At the r2SCAN level, LiHf2Mo [Fm-3m] shows a magnetic moment of 0.0 Bohr magnetons per atom.